{"formula": "InAl7N8", "sg": "Cm", "case": "Zn substitutional on In, ordered alloy, chemical potentials vs. elemental references: -0.03 eV (Zn), 0 eV (In)", "xc": "r2SCAN with HSE06 band edges + a polaron self-interaction correction", "remark": "not checked against measurements", "formation energy with Fermi level at valence band top (charge 0) [eV]": 1.07}
{"formula": "cubic yttria", "case": "Li substitutional on Y, at the 8a Wyckoff position, CN = 6 (O), d_avg = 2.28 Å, growth conditions most favourable for incorporation, Δμ(Li) = -2.47 eV, Δμ(Y) = -8.04 eV, zero = pure element", "xc": "r2SCAN with HSE06 band edges", "remark": "not checked against measurements", "formation energy with Fermi level at valence band top (charge +2) [eV]": 2.08, "formation energy with Fermi level at valence band top (charge +1) [eV]": 3.00, "formation energy with Fermi level at valence band top (charge -2) [eV]": 6.60, "formation energy with Fermi level in mid gap [eV]": 0.95}
{"formula": "rhombohedral aluminium fluoride", "case": "C substitutional on Al, dopant-favourable growth limit, (Δμ_C, Δμ_Al) = (0, -7.98) eV with respect to the elements", "xc": "r2SCAN with HSE06 band edges", "remark": "an unsure finite-size correction; not checked against measurements", "formation energy with Fermi level at valence band top (charge -2) [eV]": 20.68, "formation energy with Fermi level at valence band top (charge -3) [eV]": 29.71}
{"formula": "cubic gallium(III) arsenide", "case": "B substitutional on Ga, dopant-favourable growth limit, (Δμ_B, Δμ_Ga) = (-0.24, -0.9) eV with respect to the elements", "xc": "r2SCAN with HSE06 band edges", "remark": "not checked against measurements", "formation energy with Fermi level at valence band top (charge 0) [eV]": 1.07, "formation energy with Fermi level in mid gap [eV]": 1.07}
{"formula": "CaF2", "sg": "Fm-3m", "case": "interstitial B, in the growth that favours it most, with chemical potentials relative to the elements of 0 eV for B", "xc": "r2SCAN with HSE06 band edges", "remark": "a lower state may be missing; an unsure finite-size correction; not checked against measurements", "formation energy with Fermi level at valence band top (charge +3) [eV]": -10.71, "formation energy with Fermi level at valence band top (charge -3) [eV]": 30.80, "formation energy with Fermi level in mid gap [eV]": 3.45}
{"formula": "bixbyite indium(III) oxide", "sg": "Ia-3", "case": "B substitutional on In, 24d Wyckoff site, 6 O neighbors at an average of 2.19 Å, most favourable growth conditions, Δμ_B = -2.19 eV and Δμ_In = -0.02 eV relative to the elemental phases", "xc": "r2SCAN with HSE06 band edges + a polaron self-interaction correction", "remark": "not checked against measurements", "formation energy with Fermi level at valence band top (charge +1) [eV]": 1.64}
{"formula": "In3AlAs4", "sg": "P-43m", "case": "B substitutional on As, ordered alloy, under the most favorable growth conditions for the defect, Δμ_B = -0.12 eV and Δμ_As = -0.72 eV relative to the elemental phases", "xc": "r2SCAN+rVV10 with HSE06 band edges", "remark": "not checked against measurements", "formation energy with Fermi level at valence band top (charge -1) [eV]": 3.39, "formation energy with Fermi level at valence band top (charge -2) [eV]": 3.87, "formation energy with Fermi level in mid gap [eV]": 2.84}
{"formula": "alpha-GeSe", "sg": "Pnma", "case": "interstitial H, in the growth that favours it most, with chemical potentials relative to the elements of -0.71 eV for H", "xc": "r2SCAN+rVV10 with HSE06 band edges", "remark": "not checked against measurements", "formation energy with Fermi level at valence band top (charge +1) [eV]": 0.67, "formation energy with Fermi level at valence band top (charge -1) [eV]": 2.43, "formation energy with Fermi level in mid gap [eV]": 1.35}
{"formula": "GeSi3", "sg": "P-4m2", "case": "Zr substitutional on Si, chemically ordered alloy, 2g lattice site, coordination shell of 2 Si and 2 Ge with mean radius 2.38 Å, chemical potential limit most favourable to the defect (Zr: -1.99 eV, Si: 0 eV, pure elements taken as zero)", "xc": "r2SCAN with HSE06 band edges", "remark": "not checked against measurements", "formation energy with Fermi level at valence band top (charge +1) [eV]": 3.94, "formation energy with Fermi level at valence band top (charge 0) [eV]": 3.88, "formation energy with Fermi level at valence band top (charge -2) [eV]": 6.51, "formation energy with Fermi level in mid gap [eV]": 3.88}
{"formula": "cubic indium(III) phosphide", "sg": "F-43m", "case": "Sn substitutional on In, dopant-favourable growth limit, (Δμ_Sn, Δμ_In) = (0, -0.58) eV with respect to the elements", "xc": "r2SCAN+rVV10 with HSE06 band edges", "remark": "not checked against measurements", "formation energy with Fermi level at valence band top (charge +1) [eV]": -0.78, "formation energy with Fermi level in mid gap [eV]": -0.08}
{"formula": "alpha-Ga2O3", "sg": "R-3c", "case": "C on O's site, in the growth that favours it most, with chemical potentials relative to the elements of 0 eV for C and -3.34 eV for O", "xc": "r2SCAN with HSE06 band edges", "remark": "not checked against measurements", "formation energy with Fermi level at valence band top (charge +3) [eV]": -3.21, "formation energy with Fermi level at valence band top (charge +2) [eV]": -0.76, "formation energy with Fermi level at valence band top (charge +1) [eV]": 2.05, "formation energy with Fermi level at valence band top (charge 0) [eV]": 4.72, "formation energy with Fermi level at valence band top (charge -1) [eV]": 7.54, "formation energy with Fermi level at valence band top (charge -2) [eV]": 11.53}
{"formula": "ScAl7N8", "sg": "Cm", "case": "Ta substitutional on Al, ordered compound, not a random alloy, Wyckoff site 2a, 4 × N at d_avg = 1.91 Å, Δμi = 0 for every element i (relative to the pure element)", "xc": "hybrid DFT (HSE06)", "remark": "a hybrid suits this metal reservoir poorly; not checked against measurements", "formation energy with Fermi level at valence band top (charge -2) [eV]": 13.66}
{"formula": "sphalerite zinc(II) selenide", "case": "Ta substitutional on Zn, dopant-favourable growth limit, (Δμ_Ta, Δμ_Zn) = (-0.16, -0.38) eV with respect to the elements", "xc": "r2SCAN with HSE06 band edges", "remark": "not checked against measurements", "formation energy with Fermi level at valence band top (charge +2) [eV]": -0.08, "formation energy with Fermi level at valence band top (charge +1) [eV]": 0.79, "formation energy with Fermi level in mid gap [eV]": 2.00}
{"formula": "zinc blende gallium antimonide", "sg": "F-43m", "case": "C substitutional on Ga, dopant-favourable growth limit, (Δμ_C, Δμ_Ga) = (0, -0.42) eV with respect to the elements", "xc": "r2SCAN+rVV10 with HSE06 band edges", "remark": "an unsure finite-size correction; the defect may not keep this charge in a larger cell; not checked against measurements", "formation energy with Fermi level at valence band top (charge -2) [eV]": 6.45}
{"formula": "hexagonal boron nitride", "case": "Cr interstitial, dopant-favourable growth limit, μ_Cr − μ_Cr(elemental) = 0 eV", "xc": "r2SCAN+rVV10 with HSE06 band edges", "remark": "a lower state may be missing; not checked against measurements", "formation energy with Fermi level at valence band top (charge +1) [eV]": 0.83, "formation energy with Fermi level at valence band top (charge 0) [eV]": 4.44, "formation energy with Fermi level at valence band top (charge -1) [eV]": 9.70, "formation energy with Fermi level at valence band top (charge -2) [eV]": 15.60, "formation energy with Fermi level in mid gap [eV]": 3.59}
{"formula": "3R-molybdenum disulphide", "sg": "R3m", "case": "Ge substitutional on Mo, dopant-favourable growth limit, (Δμ_Ge, Δμ_Mo) = (0, -1.77) eV with respect to the elements", "xc": "r2SCAN+rVV10 with HSE06 band edges", "remark": "not checked against measurements", "formation energy with Fermi level at valence band top (charge 0) [eV]": 3.71, "formation energy with Fermi level at valence band top (charge -1) [eV]": 4.04, "formation energy with Fermi level at valence band top (charge -2) [eV]": 4.83, "formation energy with Fermi level in mid gap [eV]": 3.33}
{"formula": "CdI2-type hafnium disulphide", "case": "P interstitial, dopant-favourable growth limit, μ_P − μ_P(elemental) = 0 eV", "xc": "r2SCAN+rVV10 with HSE06 band edges", "remark": "a lower state may be missing; not checked against measurements", "formation energy with Fermi level at valence band top (charge +1) [eV]": 1.54, "formation energy with Fermi level at valence band top (charge 0) [eV]": 3.27, "formation energy with Fermi level at valence band top (charge -1) [eV]": 4.31}
{"formula": "zinc blende silicon carbide", "case": "Gd substitutional on C, dopant-favourable growth limit, (Δμ_Gd, Δμ_C) = (-1.19, 0) eV with respect to the elements", "xc": "r2SCAN with HSE06 band edges", "remark": "not converged with the cell's size; the guest's 4f shell is frozen; not checked against measurements", "formation energy with Fermi level at valence band top (charge +2) [eV]": 8.12, "formation energy with Fermi level in mid gap [eV]": 10.35}
{"formula": "diamond (carbon)", "case": "substitutional Sb, dopant-favourable growth limit, (Δμ_Sb, Δμ_C) = (0, 0.12) eV with respect to the elements", "xc": "r2SCAN with HSE06 band edges", "remark": "not converged with the cell's size; not checked against measurements", "formation energy with Fermi level at valence band top (charge +1) [eV]": 12.39, "formation energy with Fermi level at valence band top (charge 0) [eV]": 17.45, "formation energy with Fermi level in mid gap [eV]": 15.04}
{"formula": "HZO", "sg": "P-1", "case": "La substitutional on Hf, ordered alloy, under the most favorable growth conditions for the defect, Δμ_La = -8.08 eV and Δμ_Hf = -9.21 eV relative to the elemental phases", "xc": "r2SCAN with HSE06 band edges + a polaron self-interaction correction", "remark": "not checked against measurements", "formation energy with Fermi level at valence band top (charge 0) [eV]": 2.99}
{"formula": "rutile titania", "case": "Hf substitutional on Ti, dopant-favourable growth limit, (Δμ_Hf, Δμ_Ti) = (-4, -2.55) eV with respect to the elements", "xc": "r2SCAN with HSE06 band edges", "remark": "not checked against measurements", "formation energy with Fermi level at valence band top (charge +2) [eV]": 0.69, "formation energy with Fermi level at valence band top (charge 0) [eV]": 0.44, "formation energy with Fermi level in mid gap [eV]": 0.44}
{"formula": "α-quartz germania", "sg": "P3121", "case": "Y substitutional on Ge, dopant-favourable growth limit, (Δμ_Y, Δμ_Ge) = (-8.78, -3.08) eV with respect to the elements", "xc": "r2SCAN with HSE06 band edges + a polaron self-interaction correction", "remark": "not converged with the cell's size; not checked against measurements", "formation energy with Fermi level at valence band top (charge 0) [eV]": 3.72}
{"formula": "hexagonal lanthana", "case": "Rh substitutional on La, dopant-favourable growth limit, (Δμ_Rh, Δμ_La) = (0, -6.43) eV with respect to the elements", "xc": "r2SCAN with HSE06 band edges", "remark": "not checked against measurements", "formation energy with Fermi level at valence band top (charge -1) [eV]": 4.42, "formation energy with Fermi level at valence band top (charge -2) [eV]": 7.33, "formation energy with Fermi level at valence band top (charge -3) [eV]": 11.57, "formation energy with Fermi level at valence band top (charge -4) [eV]": 15.60, "formation energy with Fermi level in mid gap [eV]": 1.78}
{"formula": "disilicon dinitride oxide", "sg": "Cmc21", "case": "Cd substitutional on Si, dopant-favourable growth limit, (Δμ_Cd, Δμ_Si) = (0, -1.69) eV with respect to the elements", "xc": "r2SCAN with HSE06 band edges", "remark": "not converged with the cell's size; an unsure finite-size correction; not checked against measurements", "formation energy with Fermi level at valence band top (charge -3) [eV]": 18.23, "formation energy with Fermi level at valence band top (charge -4) [eV]": 23.58}